Within r²SCAN+rVV10, ordered Ge1.5Si0.5C3 in R3m, rhombohedral is found to have a formation energy of 0.81 eV per atom.